Fe3NiGa12 (Amm2, No. 38) by r²SCAN (remark: doubtful: it includes the strain energy of another functional's geometry) -> formation energy referenced to the P42/mnm phases of NiGa3 and FeGa3 -5.476 meV atom⁻¹